We ran PBEsol with Hubbard-I f levels on YbRhIn4 (space group Pmma) and found that its calculated E_g in the Hubbard-I limit (zero or 4f-level-limited) is 0.0 eV.